Computed values

amorphous hydrogenated silicon-rich nitride (SiN:H) with 13 atomic percent hydrogen (simulation cell Si52N56H16), one triplet O2 molecule, guest in the most stable position of one cell, its centre 2.16 Å from the nearest atom of the empty glass, nearest guest–host pair O–H at 2.08 Å by r2SCAN+rVV10 (remark: not checked against measurements; the glass is a bond-switching model; the search can miss sites where the gas takes an electron or reacts) -> solution energy (from the free gas, negative if bound) -0.09 eV, zero-point correction to the solution energy 0.04 eV
MgZn7Se8 (magnesium zinc selenide) [No. 216], Li interstitial defect (Li_i), chemically ordered alloy by r2SCAN -> Bader charge of the Li atom (defect charge +1) 0.87 e
nitrided SiO2/4H-SiC (polar faces), Si atom (bonded to 1 H at 1.48 Å and 3 C at 1.88 Å; bonded to the added H; 0.8 Å into the 4H-SiC from the interface at the Si face (0001) of 4H-SiC) at an O vacancy with added 2 H (charge +2; 1.3 Å into the amorphous SiO2 from the interface at the Si face (0001) of 4H-SiC) in a stack by r2SCAN ΔSCF on HSE06 geometries (remark: atoms' shifts narrowly missed their lab check; one small model of the interface; the frozen core made Si's shifts 12% too large in test molecules) -> core-level Si 2p binding-energy shift (relative to the mean line inside the 4H-SiC without the defect) 0.74 eV
(-111)-oriented monoclinic HfO2 with a bare surface, band of the antisymmetric Hf-O stretch of O bonded to three Hf (mixed with the antisymmetric Hf-O stretch of O bonded to two Hf; skeletal bend at Hf bonded to seven O; one mode per cell) at the reacting site after the step HfCl3* → HfCl2* + Cl* (earlier: HfCl4 dissociates at its bond to Cl), 1.3 nm² surface cell by rev-vdW-DF2 (remark: not checked against measurements; the product may have lower forms; less sure, as it couples to atoms that were held) -> infrared intensity (per cell, field normal to the surface) 1.9 km/mol
non-crystalline Ga2O3, O atom (bonded to 3 Ga; 2.60 Å from the defect) at interstitial H (charge -1; as H on metal; nearest metals Ga at 1.6 Å, Ga at 2.3 Å, Ga at 3.0 Å, Ga at 3.1 Å and Ga at 3.2 Å) by HSE06 on r2SCAN geometries (remark: such values missed their lab check; a learned potential made the glass; usually not the lowest form at this charge) -> quadrupole coupling C_Q of ¹⁷O 5.52 MHz
the aqueous oxidation of the Si-Si bond of Si(OH)3-Si(OH)3 (a cluster model of silicon) by H2O2, 3 further explicit waters, etchant at 1 mol/L, multistep oxidation by ωB97M-V/SMD//B3LYP-D4 (remark: this method missed its lab check) -> electronic energy of the reactant complex relative to the separated reactants -58.0 kJ/mol, electronic energy of the first transition state relative to the separated reactants (Si-O forms and H transfer) -5.0 kJ/mol, electronic energy of the intermediate relative to the separated reactants (adduct) -6.5 kJ/mol, electronic energy of the second transition state relative to the separated reactants (Si-O forms, Si-Si breaks, O-O breaks and 2 H transfers) 21.8 kJ/mol, electronic energy of the product complex relative to the separated reactants -664.1 kJ/mol
the reaction Al(acac)(CH3)* → Al(acac)* + CH3* on Al/Cu-terminated θ-CuAl2(101), acac: acetylacetonate by harmonic transition-state theory on optB88-vdW//rev-vdW-DF2 (remark: the same calculation in rev-vdW-DF2 missed its lab check on barriers) -> log10 of the forward rate constant in s⁻¹ (200 °C) 2.5, log10 of the forward rate constant in s⁻¹ (300 °C) 4.3, log10 of the forward rate constant in s⁻¹ (400 °C) 5.6, log10 of the backward rate constant in s⁻¹ (300 °C, per site at unit coverages) 10.8
Si0.75Ge0.25(001)/SiO2 interface with Si0.75Ge0.25 pseudomorphically strained to Si, Si dangling bond (backed by two Si and one Ge, a model of the Pb1 centre) with P in place of the Si near the interface, depth in Si0.75Ge0.25 = 1.0 Å, relative to interface 1 by HISS (remark: one site in one model; shallow levels aren't counted) -> stable charge across the gap of Si0.75Ge0.25 0.00 e
diamond cubic Si [Fd-3m], Te on Si's site next to interstitial O, net spin 0 μB at charge +2 and 1 μB at charge +1 by HSE06 (remark: such barriers missed their lab check, and real ones can be far lower) -> Marcus capture barrier (electron capture at charge +2) 0.84 eV
monoclinic P21/c ZrO2 co-doped with La (3.12%) and V (3.12%) on the cation sublattice, no applied stress, one SQS realization with cell contents Zr30LaVO64 by LDA (remark: not checked against measurements) -> energy relative to the polar Pca21 phase -27.8 meV per formula unit
CH2C* → CH2* + C* on Al/Ru-terminated RuAl(110) by rev-vdW-DF2 (remark: not checked against measurements) -> reaction energy (each species adsorbed separately) 0.17 eV
cubic In2O3, substitutional N on the O site adjacent to the O vacancy (NO–VO), total magnetic moment 1 μB for q = +2 and 0 μB for q = +1, metastable configuration at q = +1 by HISS (remark: one charge is never the lowest (negative U); the host also self-traps holes; such values missed their lab check) -> vertical emission energy if radiative (hole capture at charge +1) 0.68 eV, vertical photoionization energy (hole release from charge +2) 3.02 eV
HCl/anatase-TiO2(001) (coverage 10.9 nm⁻², clean starting surface), reaction HCl(g) → HCl(surface, split or whole), 1.28 nm² supercell by rev-vdW-DF2//r2SCAN+rVV10 (remark: not checked against measurements; a rebuilt layer, which a real surface needn't reach; the starting surface has a lower form) -> mean reaction energy (from zero up to this coverage) -0.87 eV, mean reaction energy (from 7.0 per nm² up to this coverage) -0.43 eV
anatase TiO2/HfO2 (001) superlattice, 5/1 cation-layer period, stress-free, C2221 symmetry by LDA (remark: not checked against measurements) -> computed band gap 2.0 eV
non-polar orthorhombic (Pbcn) Hf0.5Zr0.5O2 with Sn on 6.25% of the cation sites, clamped to the polar phase's (111) plane at +2% biaxial strain, in its own lowest orientation, one quasi-random Hf15Zr15Sn2O64 cell by r2SCAN+rVV10 -> effective coordination number of Sn 5.9, mean bond length of Sn 2.065 Å, effective coordination number of Hf 5.8, mean bond length of Hf 2.086 Å, effective coordination number of Zr 5.8, mean bond length of Zr 2.107 Å
amorphous ternary oxide containing indium and gallium in a mole ratio of 1 to 1, O atom (neighbours Ga at 1.82 Å (which has 4 O), Ga at 1.87 Å (5 O), In at 2.19 Å (5 O); 2.65 Å from the defect) at interstitial H (charge -1; as H on metal; nearest metals In at 1.8 Å, Ga at 2.9 Å, Ga at 3.0 Å, Ga at 3.2 Å and Ga at 3.3 Å) by HSE06 ΔSCF on r2SCAN geometries (remark: not checked against measurements; a learned potential made the glass; usually not the lowest form at this charge; without the cell's charged background, about 0.2 eV higher per unit of positive charge) -> core-level O 1s binding-energy shift (relative to its element's mean in the defect-free film) -0.64 eV
the reaction TaI* → Ta* + I* on Al-terminated Al3Ta(110) precovered with 17.2 Al per nm², 1.4 nm² cell by harmonic transition-state theory on optB88-vdW//rev-vdW-DF2 (remark: the same calculation in rev-vdW-DF2 missed its lab check on clean surfaces' barriers; the surface itself rearranges; an adsorbed state may be short-lived; the barrier may be far too high, as the path may not begin at the reactant's lowest pose; only an estimate, as no saddle converged) -> log10 of the forward rate constant in s⁻¹ (200 °C) 5.1, log10 of the forward rate constant in s⁻¹ (300 °C) 6.6, log10 of the forward rate constant in s⁻¹ (400 °C) 7.6
isolated W adatom at a close-packed step edge of V(110) by RPBE (remark: the same calculation in r2SCAN+rVV10 missed its lab check on barriers; the adatom is metastable, as it's lower once it enters or rearranges the surface) -> hopping barrier on the upper terrace 0.319 eV, hopping barrier along the step's foot 0.332 eV, barrier for descending the step by a hop, from its upper edge 1.850 eV, Ehrlich-Schwoebel barrier by a hop (descent saddle less terrace saddle) 1.578 eV, barrier for descending the step by exchange, from its upper edge 0.065 eV, Ehrlich-Schwoebel barrier by exchange (descent saddle less terrace saddle) -0.207 eV
ZnTe (zinc telluride), substitutional C on the Te site (CTe), charge state -2, free-carrier scattering neglected, defect concentration 1 × 10²⁰ cm⁻³ by PBEsol (partly with r2SCAN force constants) + T-matrix and Boltzmann transport (remark: the same calculation in r2SCAN missed its lab check on dopants that give free carriers; the defect's scattering is probably a little low) -> reduction of the lattice thermal conductivity at 300 K 36 %, added thermal resistivity at 300 K 27 m K/kW
Ge, substitutional Bi impurity adjacent to a F interstitial defect (Bi_Ge–F_i), defect charge 0, lattice constants taken from experiment by r2SCAN (remark: such values missed their lab check; one k-point can split like atoms by about 0.3 eV) -> initial-state Ge 2p binding-energy shift from the perfect crystal (one atom 0.4 Å from the defect's centre) 0.11 eV, initial-state Ge 2p binding-energy shift from the perfect crystal (mean over 3 atoms 2.5 Å from the defect's centre) -0.12 eV, initial-state Ge 2p binding-energy shift from the perfect crystal (mean over 3 atoms 4.0 Å from the defect's centre) -0.10 eV, initial-state Ge 2p binding-energy shift from the perfect crystal (mean over 3 atoms 4.2 Å from the defect's centre) 0.12 eV, initial-state Ge 2p binding-energy shift from the perfect crystal (mean over 3 atoms 4.7 Å from the defect's centre) -0.10 eV, initial-state Ge 2p binding-energy shift from the perfect crystal (one atom 4.8 Å from the defect's centre) 0.04 eV
β-Si3N4, substitutional B on the Si site adjacent to substitutional Mg on the Si site (BSi–MgSi), charge -2, spin 1/2, about Cs symmetry, nucleus: N with 1 B at 1.60 Å and 2 Si at 1.72 to 1.73 Å, 2.52 Å from the atom with the most spin, mean of 2 alike by HSE06 -> net p spin on the atom (in its PAW sphere) 0.026 electrons
amorphous ternary oxide containing indium and zinc in a mole ratio of 2 to 1, In atom (bonded to 5 O; to 4 O without the defect; 2.87 Å from the defect) at interstitial H (charge +1; as a hydroxyl; nearest metals In at 2.6 Å, In at 2.7 Å, In at 2.8 Å, In at 2.9 Å and In at 3.0 Å) by r2SCAN (remark: such values missed their lab check, which had only other elements; a learned potential made the glass) -> quadrupole coupling C_Q of ¹¹⁵In 200 MHz, field-gradient asymmetry η 0.84
the gas-phase ligand exchange RhCl(CO)2 + BBr3 → RhBr(CO)2 + BBr2Cl by ωB97X-D3(BJ) -> Rh-Br distance (new bond in the first product) 2.37 Å, Rh-Br Mayer bond order (new bond in the first product) 0.84, Hirshfeld charge on the Rh in the first product 0.24 e, B-Cl distance (new bond in the second product) 1.73 Å, B-Cl Mayer bond order (new bond in the second product) 1.36, Hirshfeld charge on the B in the second product 0.11 e
ferroelectric o-phase (Pca21) Hf0.5Zr0.5O2 (001) layer between two grounded Mo (110) contacts, 8 cation planes thick, ordered alloy, bcc Mo strained to fit the film, single domain, polarization counted from cubic fluorite, with Si in place of all the outermost cations at its top interface by RPBE on r2SCAN+rVV10 geometries (remark: not checked against measurements; an interface reacted) -> difference between the polarities in the two interfaces' mean electron barrier (polarized up minus down) -0.31 eV